DFT results

Q: What does rev-vdW-DF2 give for CoI₂* on Co/Si-terminated CoSi(100)?
A: The shortest Co-Si distance (adsorbate Co, surface Si) is 2.18 Å, the minimum Co-Co bond length between adsorbate and surface is 2.54 Å, the shortest I-Co distance (adsorbate I, surface Co) is 2.56 Å and the longest intra-adsorbate Co-I bond length is 2.55 Å.

Q: What does rev-vdW-DF2 give for CoH adsorbed on the (111) facet of CoSi₂ with Si as the terminating layer?
A: The shortest Co-Si distance (adsorbate Co, surface Si) is 2.19 Å, the minimum Co-Co bond length between adsorbate and surface is 2.44 Å, the shortest H-Co distance (adsorbate H, surface Co) is 1.71 Å and the d(Co–H) in the adsorbate is 1.63 Å.